Computed values

Formula, Symmetry, Case, Theory, Result, measured
Sc2HfSe4, Cmmm, -, r2SCAN+rVV10, energy of formation -1.78 eV/atom, -
FePS, P21/c, temperature: 300, r²SCAN, free path beyond which half of the heat is carried at 300 K by the Boltzmann equation in r2SCAN 70.1 nm, -
HgBi, R-3m, -, r2SCAN+rVV10, density 12.55 g/cm³; energy above competing phases 186 meV/atom; cohesive energy 1.46 eV/atom; states at Fermi level 0.54 per eV per atom, -
BaCu2SnS4, P3121, -, r²SCAN, net moment 0.00 μB/atom, -
Na2TeO3, P21/c, -, r2SCAN+rVV10, density-of-states mass of the electrons 1.83 mₑ; electron mass in the lightest direction 0.78 mₑ; electron mass in the heaviest direction 1.81 mₑ; electrons' distance to the next band at their edge 0.08 eV; density-of-states mass of the holes 1.72 mₑ; hole mass in the lightest direction 0.86 mₑ, -
Y2C2S, C2/m, -, r2SCAN+rVV10, width of the clear window above the lowest plasmon 0.00 eV; width of the hyperbolic range of photon energy 1.44 eV; chroma C* 5; lightness L* 73; redness a* -3; yellowness b* 4, -
BaAg2S2, I41/amd, -, HSE, calculated band gap 3.12 eV, -
Ti4GaAlN2, P-6m2, -, r²SCAN, volume 13.0 Å³/atom, -
NaCu2NbS4, Ama2, -, r²SCAN, calculated band gap 1.91 eV, -
NaSiAs, P63mc, -, r²SCAN, volume 22.5 Å³/atom, -
Tl2HgGeS4, I-42m, -, HSE, calculated least direct gap 1.55 eV, -
Bi2S2IBr, P2/c, -, "a calculation of effective masses (r2SCAN on HSE06+D3's structure, without spin-orbit coupling)", mean hole mass 0.77 mₑ; density-of-states mass of the electrons 0.64 mₑ; electron mass in the lightest direction 0.08 mₑ; electron mass in the heaviest direction 2.48 mₑ; electrons' distance to the next band at their edge 0.05 eV; density-of-states mass of the holes 0.82 mₑ, -
In3ICl2, Cmcm, -, r2SCAN+rVV10, volume 32.4 Å³/atom, -
kesterite-type Cu2ZnSiSe4, -, -, r²SCAN, density 5.27 g/cm³; energy above competing phases 0 meV/atom; cohesive energy 3.50 eV/atom, "Cu2ZnSiSe4 (orthorhombic, Pmn21): density 5.25 g/cm³ (calculated from lattice parameters)"
stannite-type Cu2CdSnSe4, -, -, r2SCAN+rVV10, net moment 0.00 μB/atom, -
Cs2KAlP2, Ibam, -, r2SCAN+rVV10, energy of formation -0.67 eV/atom, -